DFT results

According to optB88-vdW, rutile iridium dioxide has a heat of formation of -1.11 eV per atom. In experiments on it, the formation enthalpy is -242.7 kJ/mol (298.15 K). According to PET-OMAD-S (machine-learned potential), In2NP (P3m1, trigonal) has a heat of formation of 0.06 eV per atom. According to PBE, platinum digermanide (Pnnm, orthorhombic) (remark: doubtful: it includes the strain energy of another functional's geometry) has a heat of formation of -0.33 eV per atom. According to PBE+D3, SrZnAlSi2 (P3m1, trigonal) (remark: doubtful: it includes the strain energy of another functional's geometry) has a heat of formation of -0.22 eV per atom. According to PET-OMat-S (machine-learned potential), wurtzite SiGe (P63mc) has a heat of formation of 0.03 eV per atom. At the PBEsol level, HfWN2 (P-6, hexagonal) shows a heat of formation of -1.28 eV per atom. At the r²SCAN+rVV10 level, CoNiGeSi (P21, monoclinic) (remark: doubtful: it includes the strain energy of another functional's geometry) shows a heat of formation of -0.26 eV per atom. According to PBE, HfSiGeN4 (Cm) (remark: doubtful: it includes the strain energy of another functional's geometry) has a heat of formation of -0.74 eV per atom. At the PBEsol level, ordered PdPtSi1.5Ge0.5 (Pm, monoclinic) shows a heat of formation of -0.64 eV per atom. At the PET-MAD-S 1.6 (machine-learned potential) level, Ba2BiSbS6 (C2/m, monoclinic) shows a heat of formation of -1.16 eV per atom. According to rVV10, ordered Sn0.5Ge0.5Sb2Te4 (Cm, monoclinic) has a heat of formation of -0.14 eV per atom. At the RPBE level, Mn2Fe3 (Fmmm, orthorhombic) (remark: doubtful: it includes the strain energy of another functional's geometry) shows a heat of formation of 0.16 eV per atom. At the PET-MAD-S 1.6+D3(BJ) (machine-learned potential) level, BaSrBi (Imm2, orthorhombic) shows a heat of formation of -0.99 eV per atom. At the revTPSS level, AsVO4 (Cmcm) (remark: doubtful: it includes the strain energy of another functional's geometry) shows a heat of formation of -1.61 eV per atom. According to PBEsol, Cd3Zn3S4Se2 (P3m1) has a heat of formation of -0.65 eV per atom. At the PBE level, TaNbTe8 (P422) shows a heat of formation of -0.29 eV per atom.